Computed values

formula & space group & case & method & remark & result \\
\hline
amorphous indium-gallium oxide (1:2 In:Ga) & - & Ga atom (neighbours O at 1.90, 1.98, 1.99, 2.00 and 2.00 Å; nearest metal Ga at 3.22 Å), defect-free, quenched sample 3 & HSE06 ΔSCF on r²SCAN geometries & not checked against measurements; a learned potential made the glass & core-level Ga 2p binding-energy shift (relative to its element's mean in the defect-free film) 0.33 eV \\
amorphous Ga2O3 & - & Ga atom (with a share of the trapped electrons; neighbours O at 1.86, 1.94, 1.98 and 2.26 Å; nearest metal Ga at 2.53 Å; 1.81 Å from the defect) at an O vacancy with one H 3.0 Å away (charge -1; as H on metal; the missing O was bonded to 3 Ga; the metals nearest to the vacant site are Ga at 1.5 Å, Ga at 1.8 Å, Ga at 2.3 Å, Ga at 3.2 Å and Ga at 3.5 Å) & HSE06 ΔSCF on r²SCAN geometries & not checked against measurements; a learned potential made the glass; metals trap two of the electrons; without the cell's charged background, about 0.2 eV higher per unit of positive charge & core-level Ga 2p binding-energy shift (relative to its element's mean in the defect-free film) -0.32 eV \\
Al$_{0.25}$Ga$_{0.75}$N grown pseudomorphically on GaN(0001) & - & Ga atom (bonded to 3 N at 1.86 to 1.87 Å; 2.4 Å from the defect's centre; 4.3 Å into the GaN from the interface at the N face (000-1) of GaN) at an N vacancy (charge +3; 3.6 Å into the GaN from the interface at the N face (000-1) of GaN) in a stack & r²SCAN ΔSCF on HSE06 geometries & atoms' shifts narrowly missed their lab check; one small model of the interface; the alloy is an ordered stand-in & core-level Ga 2p binding-energy shift (relative to the mean line inside the GaN without the defect) 1.75 eV \\
amorphous gallium-zinc oxide (5:1 Ga:Zn) & - & Ga atom (neighbours O at 1.90, 1.93, 2.00 and 2.08 Å; H at 1.63 Å; nearest metal Ga at 2.85 Å; 1.63 Å from the defect) at interstitial H (charge -1; as H on metal; nearest metals Ga at 1.6 Å, Ga at 1.6 Å, Ga at 2.9 Å, Ga at 3.0 Å and Ga at 3.3 Å) & LAK ΔSCF on r²SCAN geometries & not checked against measurements; a learned potential made the glass; usually not the lowest form at this charge; without the cell's charged background, about 0.2 eV higher per unit of positive charge & core-level Ga 2p binding-energy shift (relative to its element's mean in the defect-free film) 0.02 eV \\
amorphous In-Ga-Zn oxide (In:Ga:Zn = 2:1:2) & - & Ga atom (with a share of the trapped electrons; neighbours O at 1.92, 1.94 and 1.97 Å; nearest metal Zn at 2.41 Å; 1.82 Å from the defect) at an O vacancy holding one H (charge -1; as H on metal; the missing O was bonded to 1 In, 1 Ga and 1 Zn; nearest metals Ga at 1.8 Å, Zn at 1.9 Å, Zn at 2.5 Å, In at 2.7 Å and Ga at 3.6 Å) & r²SCAN ΔSCF & not checked against measurements; a learned potential made the glass; it may ionize in a larger cell; metals trap two of the electrons, and in HSE06 such forms are almost never as stable as charge +1; without the cell's charged background, about 0.2 eV higher per unit of positive charge & core-level Ga 2p binding-energy shift (relative to its element's mean in the defect-free film) -0.70 eV \\
a-In–Ga–Zn–O with cation ratio In:Ga:Zn = 3:2:1 & - & Ga atom (neighbours O at 1.82, 1.82 and 1.86 Å; H at 1.58 Å; nearest metal In at 2.90 Å; 1.58 Å from the defect) at an O vacancy holding two H (charge 0; as two H on metals; the missing O was bonded to 2 In and 1 Ga; nearest metals Ga at 2.0 Å, In at 2.0 Å, In at 2.2 Å, Ga at 3.2 Å and Ga at 3.4 Å) & LAK ΔSCF on r²SCAN geometries & not checked against measurements; a learned potential made the glass & core-level Ga 2p binding-energy shift (relative to its element's mean in the defect-free film) -0.06 eV \\
amorphous indium-gallium oxide (1:5 In:Ga) & - & Ga atom (neighbours O at 1.80, 1.84, 1.84 and 1.85 Å; nearest metal Ga at 2.90 Å; 2.68 Å from the defect) at an O vacancy (charge +2; the missing O was bonded to 3 Ga; nearest metals Ga at 2.1 Å, Ga at 2.3 Å, Ga at 2.7 Å, Ga at 2.7 Å and Ga at 3.8 Å) & LAK ΔSCF on r²SCAN geometries & not checked against measurements; a learned potential made the glass; without the cell's charged background, about 0.2 eV higher per unit of positive charge & core-level Ga 2p binding-energy shift (relative to its element's mean in the defect-free film) 0.36 eV \\
wurtzite gallium mononitride & - & vacant Ga site next to an As-for-N substitution, charge -3, atom: Ga with 3 N at 1.97 to 1.98 Å and 1 As at 2.32 Å, 2.3 Å from the defect & r²SCAN ΔSCF & such values missed their lab check, which had only other elements & core-level Ga 2p binding-energy shift (relative to the perfect crystal) -1.49 eV; initial-state part of the Ga 2p shift (relative to the perfect crystal) -1.20 eV; final-state (screening) part of the Ga 2p shift (relative to the perfect crystal) -0.29 eV \\
amorphous gallium-zinc oxide (2:1 Ga:Zn) & - & Ga atom (neighbours O at 1.85, 1.86, 1.90 and 1.92 Å; nearest metal Ga at 2.87 Å; 1.82 Å from the defect) at an O vacancy (charge +2; the missing O was bonded to 2 Ga and 1 Zn; nearest metals Ga at 1.8 Å, Zn at 2.3 Å, Ga at 2.4 Å, Ga at 3.1 Å and Ga at 3.1 Å) & r²SCAN ΔSCF & not checked against measurements; a learned potential made the glass; without the cell's charged background, about 0.2 eV higher per unit of positive charge & core-level Ga 2p binding-energy shift (relative to its element's mean in the defect-free film) 0.88 eV \\
zinc-blende GaAs & F-43m & Os on Ga's site, charge +1, atom: Ga with 4 As at 2.44 to 2.50 Å, 4.0 Å from the defect & PBEsol ΔSCF on r²SCAN geometries & such values missed their lab check, which had only other elements; one k-point can split like atoms by about 0.3 eV & core-level Ga 2p binding-energy shift (relative to the perfect crystal) 0.12 eV \\
Si$_{3}$N$_{4}$/Al$_{0.25}$Ga$_{0.75}$N system (polar Al$_{0.25}$Ga$_{0.75}$N orientations) & - & Ga atom (bonded to 3 N at 2.01 to 2.03 Å; 1.8 Å from the defect's centre; 5.8 Å into the Al0.25Ga0.75N from the interface at the metal face (0001) of Al0.25Ga0.75N) at an N vacancy (charge 0; spin moment 1 μB; 5.8 Å into the Al0.25Ga0.75N from the interface at the N face (000-1) of Al0.25Ga0.75N) in a stack & r²SCAN ΔSCF on HSE06 geometries & atoms' shifts narrowly missed their lab check; one small model of the interface; the mean of any spin-split line & core-level Ga 2p binding-energy shift (relative to the mean line inside the Al0.25Ga0.75N without the defect) -0.71 eV \\
Si$_{3}$N$_{4}$/GaN system (polar GaN orientations) & - & Ga atom (bonded to 4 N at 1.94 to 1.97 Å; 3.6 Å from the defect's centre; 4.0 Å into the GaN from the interface at the N face (000-1) of GaN) at interstitial H (charge +1; 5.2 Å into the GaN from the interface at the N face (000-1) of GaN) in a stack & r²SCAN ΔSCF on HSE06 geometries & atoms' shifts narrowly missed their lab check; one small model of the interface & core-level Ga 2p binding-energy shift (relative to the mean line inside the GaN without the defect) 0.50 eV \\
SiO$_{2}$/Al$_{0.25}$Ga$_{0.75}$N system (polar Al$_{0.25}$Ga$_{0.75}$N orientations) & - & Ga atom (bonded to 3 N at 2.17 to 2.27 Å; 0.0 Å from the defect's centre; 0.2 Å into the Al0.25Ga0.75N from the interface at the metal face (0001) of Al0.25Ga0.75N) at a Ga dangling bond (backed by three N) (charge -1; 0.2 Å into the Al0.25Ga0.75N from the interface at the metal face (0001) of Al0.25Ga0.75N) in a stack & r²SCAN ΔSCF on HSE06 geometries & atoms' shifts narrowly missed their lab check; one small model of the interface & core-level Ga 2p binding-energy shift (relative to the same atom without the defect) -1.48 eV \\
amorphous gallium-zinc oxide (1:1 Ga:Zn) & - & Ga atom (with a share of the trapped electrons; neighbours O at 1.94, 1.94 and 1.96 Å; nearest metal Zn at 2.41 Å; 3.87 Å from the defect) at interstitial H (charge -1; as a hydroxyl; nearest metals Zn at 2.4 Å, Ga at 2.5 Å, Ga at 2.6 Å, Zn at 2.6 Å and Ga at 2.9 Å) & r²SCAN ΔSCF & not checked against measurements; a learned potential made the glass; metals trap two of the electrons; without the cell's charged background, about 0.2 eV higher per unit of positive charge & core-level Ga 2p binding-energy shift (relative to its element's mean in the defect-free film) -0.34 eV \\